DFT results

cubic La$_{3}$Lu$_{5}$Ni$_{8}$ (Pm$\bar{3}$m)
functional: r²SCAN
volume: 19.2 Å³ per atom